crystal  symmetry  case  functional  remark  result
PbGePAs  R3m  on the lattice of PbSnPAs  PBE+D3(BJ)  doubtful: the gap is so narrow that the bands may be crossed or inverted  calculated bandgap energy 0.10 eV
HfSi2O6  C222  on the lattice of TiSi2O6  PBEsol  -  calculated bandgap energy 4.97 eV
ordered Ta₀.₂Nb₀.₈N  No. 38  -  MACE-MPA-0 (machine-learned potential)  without LO-TO splitting  top zone-centre optical mode 569 cm-1
ordered Ba₀.₅Sr₀.₅HfO₃  No. 123  -  MACE-MPA-0 (machine-learned potential)  -  V/N 14.5 Å3/atom